{"compound": "BaBi2O6", "space_group": "P-31m, No. 162", "method": "HSE06", "calculated band gap [eV]": 2.61, "experimental value": "optical gap 1.93 eV (diffuse reflectance)"}
{"compound": "serpentine Co3Si2O5(OH)4", "space_group": "P31m, No. 157", "method": "r2SCAN+U+rVV10", "calculated band gap [eV]": 2.92}
{"compound": "HgZr2O4F2", "space_group": "C2/m, No. 12", "method": "r2SCANh", "calculated band gap [eV]": 4.93}
{"compound": "GaAlAs2", "space_group": "R3m, No. 160", "method": "DD-RSH-CAM with spin-orbit coupling", "calculated band gap [eV]": 1.95}
{"compound": "Ba2HfTe4", "space_group": "C2/m, No. 12", "method": "r2SCAN+rVV10", "calculated band gap [eV]": 0.00}
{"compound": "Mn2FeMoO6", "space_group": "R3, No. 146", "method": "r2SCAN+U", "calculated band gap [eV]": 0.45}
{"compound": "Cs2TlScF6", "space_group": "Fm-3m, No. 225", "method": "r2SCAN0", "calculated band gap [eV]": 7.33}
{"compound": "CsMgSb", "space_group": "P4/nmm, No. 129", "method": "HSE06", "calculated band gap [eV]": 1.35}